LDA predicts that a stack of α-In2Se3 (fourfold side up), α-In2Se3 (fourfold side down) and α-In2Se3 (fourfold side down) (bottom to top) in AcBbA BaAcB AbBcA stacking (sites lettered from the bottom, anions in capitals) (remark: not checked against measurements) has an a (fixed at the monolayer value) of 3.982 Å.
optB86b-vdW predicts that a 5-layer stack of MoS2 in AbA CaC AbA BcB CbC stacking (sites lettered from the bottom, anions in capitals) (remark: not checked against measurements) has an a (fixed at the monolayer value) of 3.161 Å, an interlayer binding energy per interface of 25.26 meV Å⁻², a potential step (top vacuum minus bottom vacuum) of -59.6 mV and an out-of-plane polarization P_2D (positive upward) of -0.528 pC/m.